Calculated properties

| compound | case | functional | remark | result |
|---|---|---|---|---|
| porous organosilicate glass (SiCOH) with a CH3:Si ratio of 2:3 (Si₂₇C₁₈O₄₅H₅₄ model) | reaction Si-CH3 + HCl → Si-Cl + CH4 of one molecule with one Si-CH3 bond, a single typical 1.83 Å bond between the attacked Si (bound to 3 O, 1 C) and the leaving C (bound to 3 H, 1 Si, angles to the bond 110°, 111°, 111°) | r²SCAN+rVV10 | this method missed its lab check on reaction energies; the glass is a bond-switching model | free energy change of the reaction at 25 °C with the by-product evolved as gas and every gaseous species at 1 bar -0.83 eV; free energy change of the reaction at 400 °C with the by-product evolved as gas and every gaseous species at 1 bar -0.78 eV; free energy change of the reaction at 900 °C with the by-product evolved as gas and every gaseous species at 1 bar -0.68 eV |
| amorphous Si-O-C network in which 9% of the atoms are C and none are H (model stoichiometry Si₄₂C₁₀O₆₄) | reaction Si-C + H2O → Si-OH + H-C of one molecule with one Si-C bond, local environment of one typical 1.87 Å bond: 2 O and 2 C around the attacked Si, 4 Si around the leaving C, whose remaining bonds make 101°, 105° and 127° with that bond | r²SCAN+rVV10 | this method missed its lab check on reaction energies; the glass is a bond-switching model | ΔrG at 25 °C and gas partial pressures of 1 bar each 1.92 eV; ΔrG at 400 °C and gas partial pressures of 1 bar each 2.58 eV; ΔrG at 900 °C and gas partial pressures of 1 bar each 3.43 eV |
| hydrogenated amorphous silicon carbonitride (a-SiCN:H, 39 at.% H, Si₃₆N₂₂C₂₈H₅₄ cell) | reaction Si-H + HF → Si-F + H2 of one molecule with one Si-H bond, one typical 1.49 Å Si–H bond, bonded neighbours: 1 H and 3 C for the target Si, 1 Si for the outgoing H | r²SCAN+rVV10 | this method missed its lab check on reaction energies; the glass is a bond-switching model | free energy change of the reaction at 25 °C with the by-product evolved as gas and every gaseous species at 1 bar -1.54 eV; free energy change of the reaction at 400 °C with the by-product evolved as gas and every gaseous species at 1 bar -1.46 eV; free energy change of the reaction at 900 °C with the by-product evolved as gas and every gaseous species at 1 bar -1.39 eV |
| B/P co-doped amorphous silica (3 B and 2 P per 14 Si, Si₂₈B₆P₄O₇₅ supercell) | reaction B-O + NH3 → B-NH2 + H-O of one molecule with one B-O bond, for cleavage of an individual 1.38 Å B–O bond chosen for a low-lying transition state, target B bearing 3 O, departing O shared by 1 B and 1 P, bridging angle 140° | r²SCAN+rVV10 | this method missed its lab check on reaction energies; the glass is a bond-switching model; other bonds change too | ΔrG at 25 °C and gas partial pressures of 1 bar each 0.43 eV; ΔrG at 400 °C and gas partial pressures of 1 bar each 1.04 eV; ΔrG at 900 °C and gas partial pressures of 1 bar each 1.80 eV |
| amorphous SiOₓ with x = 1.75 (modelled as Si40O70) | reaction Si-Si + H2O → Si-OH + H-Si of one molecule with one Si-Si bond, at one 2.32 Å bond picked for a low transition state and as typical, with the attacked Si bonded to 3 O and 1 Si, and the leaving Si to 3 O and 1 Si at angles of 103°, 111° and 119° to the bond | r²SCAN+rVV10 | this method missed its lab check on reaction energies; the glass is a bond-switching model; other bonds change too | ΔrG at 25 °C and gas partial pressures of 1 bar each 0.09 eV; ΔrG at 400 °C and gas partial pressures of 1 bar each 0.76 eV; ΔrG at 900 °C and gas partial pressures of 1 bar each 1.63 eV |
| amorphous silicon nitride with 20 at.% incorporated H (SiN:H, simulated as Si₄₄N₆₂H₂₆) | reaction Si-H + H2 → Si-H + H2 of one molecule with one Si-H bond, one site selected for low TS energy, d(Si–H) = 1.49 Å, attacked Si with 1 H and 3 N neighbors, leaving H with 1 Si | r²SCAN+rVV10 | this method missed its lab check on reaction energies; the glass is a bond-switching model; an exchange, so it measures only a rearrangement of the glass | free energy change of the reaction at 25 °C with the by-product evolved as gas and every gaseous species at 1 bar 0.00 eV; free energy change of the reaction at 400 °C with the by-product evolved as gas and every gaseous species at 1 bar 0.00 eV; free energy change of the reaction at 900 °C with the by-product evolved as gas and every gaseous species at 1 bar 0.00 eV |
| organosilica glass (SiCOH) with Si:CH3 = 3:1 (model composition Si₃₀C₁₀O₅₅H₃₀) | reaction Si-CH3 + HF → Si-F + CH4 of one molecule with one Si-CH3 bond, a single typical 1.83 Å bond between the attacked Si (bound to 3 O, 1 C) and the leaving C (bound to 3 H, 1 Si, angles to the bond 110°, 110°, 112°) | r²SCAN+rVV10 | this method missed its lab check on reaction energies; the glass is a bond-switching model | free energy change of the reaction at 25 °C with the by-product evolved as gas and every gaseous species at 1 bar -1.47 eV; free energy change of the reaction at 400 °C with the by-product evolved as gas and every gaseous species at 1 bar -1.42 eV; free energy change of the reaction at 900 °C with the by-product evolved as gas and every gaseous species at 1 bar -1.32 eV |
| amorphous GeO₂ network | reaction Ge-O + H2O → Ge-OH + H-O of one molecule with one Ge-O bond, for one representative 1.76 Å Ge–O bond, attacked Ge coordinated by 4 O, leaving O by 2 Ge, Ge–O–Ge angle 126° | r²SCAN+rVV10 | this method missed its lab check on reaction energies; a learned potential made the glass; other bonds change too | ΔrG at 25 °C and gas partial pressures of 1 bar each 0.50 eV; ΔrG at 400 °C and gas partial pressures of 1 bar each 1.11 eV; ΔrG at 900 °C and gas partial pressures of 1 bar each 1.87 eV |
| amorphous SnO2 | reaction Sn-O + HF → Sn-F + H-O of one molecule with one Sn-O bond, at one 2.05 Å bond picked as typical, with the attacked Sn bonded to 6 O, and the leaving O to 3 Sn at angles of 102° and 130° to the bond | r²SCAN+rVV10 | this method missed its lab check on reaction energies; a learned potential made the glass; other bonds change too; the search is unsure in glasses with a metal; the molecule falls apart with no barrier; the attacked bond doesn't fully break | ΔrG at 25 °C and gas partial pressures of 1 bar each 0.82 eV; ΔrG at 400 °C and gas partial pressures of 1 bar each 1.40 eV; ΔrG at 900 °C and gas partial pressures of 1 bar each 2.14 eV |
| amorphous Hf₂Si₂O₅N₂ network | reaction Hf-N + NH3 → Hf-NH2 + H-N of one molecule with one Hf-N bond, at one 2.01 Å bond picked for a low transition state and for a low product, with the attacked Hf bonded to 4 O and 2 N, and the leaving N to 2 Si and 1 Hf at angles of 121° and 138° to the bond | r²SCAN+rVV10 | this method missed its lab check on reaction energies; a learned potential made the glass; other bonds change too; the search is unsure in glasses with a metal; the attacked bond doesn't fully break | ΔrG at 25 °C and gas partial pressures of 1 bar each -0.96 eV; ΔrG at 400 °C and gas partial pressures of 1 bar each -0.32 eV; ΔrG at 900 °C and gas partial pressures of 1 bar each 0.48 eV |
| amorphous SiO2 with one OH group to six Si (modelled as Si36O75H6) | reaction Si-O + H2 → Si-H + H-O of one molecule with one Si-O bond, at one 1.64 Å bond picked for a low transition state, with the attacked Si bonded to 4 O, and the leaving O to 2 Si at an angle of 120° to the bond | r²SCAN+rVV10 | this method missed its lab check on reaction energies; the glass is a bond-switching model | ΔrG at 25 °C and gas partial pressures of 1 bar each 1.29 eV; ΔrG at 400 °C and gas partial pressures of 1 bar each 1.73 eV; ΔrG at 900 °C and gas partial pressures of 1 bar each 2.33 eV |
| amorphous HfAl₂O₅ network | reaction Al-O + NH3 → Al-NH2 + H-O of one molecule with one Al-O bond, attack at Al with 4 O nearest neighbors, breaking a typical 1.79 Å bond to O, which has 1 Al and 2 Hf neighbors and bond angles of 120° and 128° with that bond | r²SCAN+rVV10 | this method missed its lab check on reaction energies; a learned potential made the glass; other bonds change too; the search is unsure in glasses with a metal; the attacked bond doesn't fully break | ΔrG at 25 °C and gas partial pressures of 1 bar each 2.11 eV; ΔrG at 400 °C and gas partial pressures of 1 bar each 2.78 eV; ΔrG at 900 °C and gas partial pressures of 1 bar each 3.64 eV |
| amorphous MgSiO₃ network | reaction Mg-O + H2O → Mg-OH + H-O of one molecule with one Mg-O bond, at one 1.91 Å bond chosen for a low-lying TS, where the attacked Mg has 5 O neighbors and the leaving O has 1 Si and 2 Mg, at 88° and 170° to the bond | r²SCAN+rVV10 | this method missed its lab check on reaction energies; a learned potential made the glass; other bonds change too; the search is unsure in glasses with a metal; the attacked bond doesn't fully break | ΔrG at 25 °C and gas partial pressures of 1 bar each -0.42 eV; ΔrG at 400 °C and gas partial pressures of 1 bar each 0.18 eV; ΔrG at 900 °C and gas partial pressures of 1 bar each 0.93 eV |
| amorphous Y2Si2O7 | reaction Si-O + H2O → Si-OH + H-O of one molecule with one Si-O bond, at one 1.57 Å bond picked for a low transition state, with the attacked Si bonded to 4 O, and the leaving O to 1 Si and 1 Y at an angle of 139° to the bond | r²SCAN+rVV10 | this method missed its lab check on reaction energies; a learned potential made the glass; other bonds change too; the search is unsure in glasses with a metal; the attacked bond doesn't fully break; includes a lasting rearrangement of the glass | ΔrG at 25 °C and gas partial pressures of 1 bar each 0.16 eV; ΔrG at 400 °C and gas partial pressures of 1 bar each 0.83 eV; ΔrG at 900 °C and gas partial pressures of 1 bar each 1.69 eV |
| amorphous Ta₂O₅ network | reaction Ta-O + HF → Ta-F + H-O of one molecule with one Ta-O bond, for one representative 1.84 Å Ta–O bond, attacked Ta coordinated by 6 O, leaving O by 2 Ta, Ta–O–Ta angle 145° | r²SCAN+rVV10 | this method missed its lab check on reaction energies; a learned potential made the glass; other bonds change too; the search is unsure in glasses with a metal; the attacked bond doesn't fully break | ΔrG at 25 °C and gas partial pressures of 1 bar each 0.49 eV; ΔrG at 400 °C and gas partial pressures of 1 bar each 1.12 eV; ΔrG at 900 °C and gas partial pressures of 1 bar each 1.92 eV |
| non-crystalline SiBCN with 8 atom % H (represented by Si₂₈B₂₄N₅₄C₈H₁₀) | reaction B-C + H2O → B-OH + H-C of one molecule with one B-C bond, local environment of one typical 1.6 Å bond: 2 N and 1 C around the attacked B, 4 B around the leaving C, whose remaining bonds make 108°, 118° and 119° with that bond | r²SCAN+rVV10 | this method missed its lab check on reaction energies; the glass is a bond-switching model; this glass's gap and easiest reactions may be those of defects | ΔrG at 25 °C and gas partial pressures of 1 bar each 0.97 eV; ΔrG at 400 °C and gas partial pressures of 1 bar each 1.62 eV; ΔrG at 900 °C and gas partial pressures of 1 bar each 2.44 eV |
| amorphous La₂Si₂O₇ network | reaction Si-O + H2O → Si-OH + H-O of one molecule with one Si-O bond, attack at Si with 4 O nearest neighbors, breaking a typical 1.6 Å bond to O, which has 1 Si and 2 La neighbors and bond angles of 124° and 134° with that bond | r²SCAN+rVV10 | this method missed its lab check on reaction energies; a learned potential made the glass; other bonds change too; the search is unsure in glasses with a metal | ΔrG at 25 °C and gas partial pressures of 1 bar each 0.78 eV; ΔrG at 400 °C and gas partial pressures of 1 bar each 1.44 eV; ΔrG at 900 °C and gas partial pressures of 1 bar each 2.30 eV |
| amorphous Zr2Al2O7 | reaction Zr-O + HF → Zr-F + H-O of one molecule with one Zr-O bond, at one 2.03 Å bond picked for a low transition state, with the attacked Zr bonded to 7 O, and the leaving O to 1 Al and 2 Zr at angles of 104° and 129° to the bond | r²SCAN+rVV10 | this method missed its lab check on reaction energies; a learned potential made the glass; other bonds change too; the search is unsure in glasses with a metal; the molecule falls apart with no barrier; the attacked bond doesn't fully break | ΔrG at 25 °C and gas partial pressures of 1 bar each -0.34 eV; ΔrG at 400 °C and gas partial pressures of 1 bar each 0.26 eV; ΔrG at 900 °C and gas partial pressures of 1 bar each 1.05 eV |
| amorphous Al2SiO5 | reaction Si-O + H2O → Si-OH + H-O of one molecule with one Si-O bond, at one 1.57 Å bond picked for a low transition state, with the attacked Si bonded to 4 O, and the leaving O to 1 Si and 1 Al at an angle of 147° to the bond | r²SCAN+rVV10 | this method missed its lab check on reaction energies; a learned potential made the glass; other bonds change too; the search is unsure in glasses with a metal; the attacked bond doesn't fully break | ΔrG at 25 °C and gas partial pressures of 1 bar each 0.00 eV; ΔrG at 400 °C and gas partial pressures of 1 bar each 0.64 eV; ΔrG at 900 °C and gas partial pressures of 1 bar each 1.47 eV |
| hydrogenated a-C containing 36 atom % H (C₉₆H₅₄ supercell) | reaction C=C + HF → C(F)-CH of one molecule with one C=C bond, at one 1.35 Å bond picked for a low transition state, with the attacked C bonded to 3 C, and the double bond's other C to 3 C at angles of 109° and 115° to the bond | r²SCAN+rVV10 | this method missed its lab check on reaction energies; the glass is a bond-switching model | ΔrG at 25 °C and gas partial pressures of 1 bar each 0.47 eV; ΔrG at 400 °C and gas partial pressures of 1 bar each 1.09 eV; ΔrG at 900 °C and gas partial pressures of 1 bar each 1.89 eV |
| amorphous LaAlO₃ network | reaction La-O + NH3 → La-NH2 + H-O of one molecule with one La-O bond, at one 2.79 Å bond chosen for a low-lying TS, where the attacked La has 6 O neighbors and the leaving O has 4 La, at 87°, 127° and 130° to the bond | r²SCAN+rVV10 | this method missed its lab check on reaction energies; a learned potential made the glass; other bonds change too; the search is unsure in glasses with a metal; the attacked bond doesn't fully break | ΔrG at 25 °C and gas partial pressures of 1 bar each 0.06 eV; ΔrG at 400 °C and gas partial pressures of 1 bar each 0.73 eV; ΔrG at 900 °C and gas partial pressures of 1 bar each 1.58 eV |
| hydrogenated a-Si containing 10 atomic percent hydrogen (represented by H₁₂Si₁₀₈) | reaction Si-H + H2 → Si-H + H2 of one molecule with one Si-H bond, at one 1.49 Å bond picked for a low transition state, with the attacked Si bonded to 2 H and 2 Si, and the leaving H to 1 Si | r²SCAN+rVV10 | this method missed its lab check on reaction energies; a learned potential made the glass; some cells of the glass have a lower form; an exchange, so it measures only a rearrangement of the glass | free energy change of the reaction at 25 °C with the by-product evolved as gas and every gaseous species at 1 bar 0.00 eV; free energy change of the reaction at 400 °C with the by-product evolved as gas and every gaseous species at 1 bar 0.00 eV; free energy change of the reaction at 900 °C with the by-product evolved as gas and every gaseous species at 1 bar 0.00 eV |
| Si₂₂C₂₂O₃₃H₆₆ model of organosilicate glass (SiCOH) with a methyl-to-silicon ratio of 1 | reaction Si-CH3 + NH3 → Si-NH2 + CH4 of one molecule with one Si-CH3 bond, a single typical 1.85 Å bond between the attacked Si (bound to 3 O, 1 C) and the leaving C (bound to 3 H, 1 Si, angles to the bond 110°, 111°, 112°) | r²SCAN+rVV10 | this method missed its lab check on reaction energies; the glass is a bond-switching model | free energy change of the reaction at 25 °C with the by-product evolved as gas and every gaseous species at 1 bar -0.70 eV; free energy change of the reaction at 400 °C with the by-product evolved as gas and every gaseous species at 1 bar -0.68 eV; free energy change of the reaction at 900 °C with the by-product evolved as gas and every gaseous species at 1 bar -0.65 eV |
| amorphous Ta₃N₅ network | reaction Ta-N + H2O → Ta-OH + H-N of one molecule with one Ta-N bond, representative scissile bond of 1.91 Å, attacked Ta center 4-fold coordinated by N, departing N 3-fold by Ta, angled 109° and 133° from that bond | r²SCAN+rVV10 | this method missed its lab check on reaction energies; a learned potential made the glass; other bonds change too; the search is unsure in glasses with a metal; the molecule splits at another bond first; the attacked bond doesn't fully break | ΔrG at 25 °C and gas partial pressures of 1 bar each -0.84 eV; ΔrG at 400 °C and gas partial pressures of 1 bar each -0.18 eV; ΔrG at 900 °C and gas partial pressures of 1 bar each 0.68 eV |
| amorphous Al₂O₃ network | reaction Al-O + HBr → Al-Br + H-O of one molecule with one Al-O bond, for cleavage of one 1.72 Å bond chosen for its low final-state energy, with attack on Al bound to 4 O and the leaving O bridging 3 Al at 127° and 148° to the cleaved bond | r²SCAN+rVV10 | this method missed its lab check on reaction energies; a learned potential made the glass; other bonds change too; the search is unsure in glasses with a metal; the molecule falls apart with no barrier; the attacked bond doesn't fully break | ΔrG at 25 °C and gas partial pressures of 1 bar each 0.35 eV; ΔrG at 400 °C and gas partial pressures of 1 bar each 0.96 eV; ΔrG at 900 °C and gas partial pressures of 1 bar each 1.74 eV |
| hydrogenated amorphous silicon carbonitride (a-SiCN:H, 21 at.% H, Si₄₆N₃₂C₂₆H₂₈ cell) | reaction Si-H + H2O → Si-OH + H2 of one molecule with one Si-H bond, at one 1.49 Å bond picked for a low transition state and for a low product, with the attacked Si bonded to 1 H and 3 N, and the leaving H to 1 Si | r²SCAN+rVV10 | this method missed its lab check on reaction energies; the glass is a bond-switching model; this glass's gap and easiest reactions may be those of defects | free energy change of the reaction at 25 °C with the by-product evolved as gas and every gaseous species at 1 bar -1.38 eV; free energy change of the reaction at 400 °C with the by-product evolved as gas and every gaseous species at 1 bar -1.26 eV; free energy change of the reaction at 900 °C with the by-product evolved as gas and every gaseous species at 1 bar -1.16 eV |
| amorphous HfO₂ network | reaction Hf-O + CH3OH → Hf-OCH3 + H-O of one molecule with one Hf-O bond, single 1.92 Å bond picked for low TS energy, attacked Hf 7-fold coordinated by O, leaving O 2-fold coordinated by Hf, bond angle at that O 113° | r²SCAN+rVV10 | this method missed its lab check on reaction energies; a learned potential made the glass; other bonds change too; the search is unsure in glasses with a metal; the molecule falls apart with no barrier; the attacked bond doesn't fully break | ΔrG at 25 °C and gas partial pressures of 1 bar each 0.33 eV; ΔrG at 400 °C and gas partial pressures of 1 bar each 1.10 eV; ΔrG at 900 °C and gas partial pressures of 1 bar each 2.08 eV |
| amorphous Sc2O3 | reaction Sc-O + H2O → Sc-OH + H-O of one molecule with one Sc-O bond, at one 2.02 Å bond picked for a low transition state, with the attacked Sc bonded to 6 O, and the leaving O to 3 Sc at angles of 98° and 123° to the bond | r²SCAN+rVV10 | this method missed its lab check on reaction energies; a learned potential made the glass; other bonds change too; the search is unsure in glasses with a metal; the attacked bond doesn't fully break | ΔrG at 25 °C and gas partial pressures of 1 bar each -0.17 eV; ΔrG at 400 °C and gas partial pressures of 1 bar each 0.49 eV; ΔrG at 900 °C and gas partial pressures of 1 bar each 1.33 eV |
| non-crystalline SiOCN with 11 atom % H (represented by Si₄₀O₄₀N₁₈C₁₀H₁₄) | reaction Si-C + NH3 → Si-NH2 + H-C of one molecule with one Si-C bond, a single typical 1.84 Å bond between the attacked Si (bound to 1 O, 3 C) and the leaving C (bound to 2 H, 2 Si, angles to the bond 105°, 109°, 114°) | r²SCAN+rVV10 | this method missed its lab check on reaction energies; the glass is a bond-switching model | ΔrG at 25 °C and gas partial pressures of 1 bar each 1.03 eV; ΔrG at 400 °C and gas partial pressures of 1 bar each 1.64 eV; ΔrG at 900 °C and gas partial pressures of 1 bar each 2.41 eV |
| normal-density amorphous SiO₂ generated by bond switching | reaction Si-O + HF → Si-F + H-O of one molecule with one Si-O bond, for one representative 1.63 Å Si–O bond, attacked Si coordinated by 4 O, leaving O by 2 Si, Si–O–Si angle 130° | r²SCAN+rVV10 | this method missed its lab check on reaction energies; the glass is a bond-switching model | ΔrG at 25 °C and gas partial pressures of 1 bar each 0.38 eV; ΔrG at 400 °C and gas partial pressures of 1 bar each 0.95 eV; ΔrG at 900 °C and gas partial pressures of 1 bar each 1.69 eV |
| organosilicate glass (SiCOH) with 25% of the bridging O atoms replaced by CH₂ (Si₃₂C₁₆O₄₈H₃₂ supercell) | reaction Si-C + H2O → Si-OH + H-C of one molecule with one Si-C bond, a single typical 1.87 Å bond between the attacked Si (bound to 2 O, 2 C) and the leaving C (bound to 2 H, 2 Si, angles to the bond 108°, 108°, 120°) | r²SCAN+rVV10 | this method missed its lab check on reaction energies; the glass is a bond-switching model | ΔrG at 25 °C and gas partial pressures of 1 bar each 0.25 eV; ΔrG at 400 °C and gas partial pressures of 1 bar each 0.85 eV; ΔrG at 900 °C and gas partial pressures of 1 bar each 1.60 eV |
| amorphous ZrO2 | reaction Zr-O + HCl → Zr-Cl + H-O of one molecule with one Zr-O bond, at one 2 Å bond picked for a low transition state, with the attacked Zr bonded to 6 O, and the leaving O to 2 Zr at an angle of 146° to the bond | r²SCAN+rVV10 | this method missed its lab check on reaction energies; a learned potential made the glass; other bonds change too; the search is unsure in glasses with a metal; the molecule falls apart with next to no barrier; the attacked bond doesn't fully break | ΔrG at 25 °C and gas partial pressures of 1 bar each 0.14 eV; ΔrG at 400 °C and gas partial pressures of 1 bar each 0.77 eV; ΔrG at 900 °C and gas partial pressures of 1 bar each 1.58 eV |